PBE0 run on MgNiTa4O12 (space group No. 65) finished: volume = 11 Å³/atom
r2SCAN meta-GGA run on MnFe3Ga (space group P21/m), (001) surface finished: work function = 4.1 eV
r2SCAN meta-GGA run on Ca7CuAl17Se32 (space group No. 1) finished: formation energy = -1.3 eV/atom
RPBE run on NiAu3 (space group No. 123), (001) facet, slab: large finished: adsorption energy of H by RPBE = 0.18 eV, adsorption energy of O by RPBE = 2.60 eV, adsorption energy of H less that of O by RPBE = -2.42 eV
r2SCAN meta-GGA run on RbPt8Si8 (space group No. 89) finished: density = 9.64 g/cm³, cohesive energy = 5.58 eV/atom, states at Fermi level = 0.188 per eV per atom
r2SCAN with independent particles and HSE06's gap, where absorption reaches 1 per μm run on KTaMoO6 (space group No. 9), gap: HSE06, wavelength: 589, thickness: 500 (remark: by direct transitions alone, 0.23 eV above the indirect gap) finished: photon energy at which absorption reaches 1 per μm = 4.35 eV
r2SCAN meta-GGA run on TiO2 (titanium(IV) oxide) (space group No. 60) finished: hole mass in the heaviest direction = 7.37 mₑ, holes' distance to the next band at their edge = 0.10 eV, holes' least distance to the next band, among the states near their edge = 0.00 eV, distance from the holes' edge to the other spin's = 0.00 eV; vs experiment: TiO2 (anatase, I41/amd): hole mass = 0.8 m_e
r2SCAN meta-GGA run on Hf2TaW3 (space group No. 166) finished: formation energy = -0.1 eV/atom
HSE06 hybrid DFT run on Cs6LiGa4NbS12 (space group No. 5) finished: computed band gap with spin-orbit coupling = 3.54 eV
r2SCAN meta-GGA run on Ga3F8 (space group C2/m) finished: formation energy = -2.8 eV/atom
r2SCAN meta-GGA run on Li2ZnSnSe2S2 (space group No. 4) finished: bulk modulus = 38 GPa
r2SCANh run on Cu16CdGa15Se16S15I (space group No. 1) finished: density = 5.10 g/cm³, energy above competing phases = 25 meV/atom